NiRh4Ir (space group C2/c)
functional: r2SCAN
magnetisation: 0.36 T
spin polarisation at Fermi level: 6 %

Ba$_{3}$U$_{2}$PuO$_{9}$ (space group C2/m)
functional: r²SCAN+U
magnetisation: 0.36 T

SrCrCuAs$_{2}$ (space group I-4m2)
functional: r2SCAN
magnetisation: 0.34 T
spin polarisation at Fermi level: 100 %

Fe2Co2Ni2GaAl (space group P-4m2)
functional: r2SCAN
magnetisation: 1.33 T
spin polarisation at Fermi level: -38 %

K$_{2}$Fe(SO$_{4}$)$_{2}$·6H$_{2}$O Tutton salt
functional: r²SCAN+U
magnetisation: 0.14 T

Gd2TcGa6 (space group Fm-3m)
functional: r2SCAN
magnetisation: 0.097 T
spin polarisation at Fermi level: 19 %

BaAgAl2 (space group R-3m)
functional: r2SCAN
magnetisation: 0.077 T
spin polarisation at Fermi level: -24 %

Ag2ZnSbS4 (space group I-4)
functional: r2SCAN
magnetisation: 0.050 T
spin polarisation at Fermi level: 29 %

CaFe$_{2}$Ga (space group Pmma)
functional: r2SCAN
magnetisation: 0.75 T
spin polarisation at Fermi level: -27 %

Ni$_{12}$IrGe$_{3}$ (space group P4/mmm)
functional: r2SCAN
magnetisation: 0.30 T
spin polarisation at Fermi level: -50 %

KPbCo$_{2}$Cl$_{8}$ (space group R-3)
functional: r²SCAN+U+rVV10
magnetisation: 0.25 T
spin polarisation at Fermi level: 7 %

FeNiRuAl (space group F-43m)
functional: r2SCAN
magnetisation: 1.06 T
spin polarisation at Fermi level: -44 %

NiRu$_{2}$Rh$_{2}$ (space group C2/c)
functional: r2SCAN
magnetisation: 0.18 T
spin polarisation at Fermi level: -7 %

NiIrTeO$_{6}$ (space group P-31c)
functional: r²SCAN+U
magnetisation: 0.12 T
spin polarisation at Fermi level: -100 %

Ac$_{3}$InGa$_{5}$O$_{14}$ (space group P321)
functional: r2SCAN
magnetisation: 0.036 T
spin polarisation at Fermi level: -99 %

YSc$_{3}$ (space group Imm2)
functional: r2SCAN
magnetisation: 0.29 T
spin polarisation at Fermi level: -10 %

Ti$_{3}$Ta$_{3}$Sn$_{2}$ (space group R32)
functional: r2SCAN
magnetisation: 0.16 T
spin polarisation at Fermi level: 13 %

YMg$_{14}$Mn (space group P-6m2)
functional: r2SCAN
magnetisation: 0.15 T
spin polarisation at Fermi level: -4 %

Sc$_{6}$VBi$_{2}$ (space group P-62m)
functional: r2SCAN
magnetisation: 0.002 T
spin polarisation at Fermi level: 71 %

CeCrOSe$_{2}$ (space group C2/m)
functional: r2SCAN
magnetisation: 0.50 T
spin polarisation at Fermi level: 100 %

Co$_{8}$Pt (space group I4/mmm)
functional: r2SCAN
magnetisation: 1.75 T
spin polarisation at Fermi level: -62 %

Eu$_{2}$Mo$_{2}$O$_{7}$ (space group R-3m)
functional: r²SCAN+U
magnetisation: 1.31 T
spin polarisation at Fermi level: 100 %

CsCe$_{2}$S$_{6}$ (space group Amm2)
functional: r²SCAN+rVV10
magnetisation: 0.046 T
spin polarisation at Fermi level: 100 %

FeCu$_{2}$Zn (space group P4mm)
functional: r2SCAN
magnetisation: 0.65 T
spin polarisation at Fermi level: -22 %

Rb$_{2}$CdNpO$_{6}$ (space group Fm-3m)
functional: r2SCAN
magnetisation: 0.074 T
spin polarisation at Fermi level: -67 %

Th$_{6}$OsCl$_{15}$ (space group Im-3m)
functional: r²SCAN+rVV10
magnetisation: 0.017 T
spin polarisation at Fermi level: -99 %

Na$_{2}$U$_{2}$PuSe$_{6}$ (space group C2/m)
functional: r²SCAN+rVV10
magnetisation: 0.37 T

Na$_{2}$SrUF$_{8}$ (space group I-4m2)
functional: r²SCAN+U
magnetisation: 0.13 T

Na$_{2}$LiMnF$_{6}$ (space group P2$_{1}$/c)
functional: r²SCAN+U
magnetisation: 0.42 T

MgVF$_{6}$ (space group P-1)
functional: r²SCAN+U
magnetisation: 0.12 T

SrAuGe (space group P6$_{3}$/mmc)
functional: r2SCAN
magnetisation: 0.042 T
spin polarisation at Fermi level: -48 %

CrMnP$_{2}$ (space group Pmn2$_{1}$)
functional: r2SCAN
magnetisation: 0.21 T
spin polarisation at Fermi level: 73 %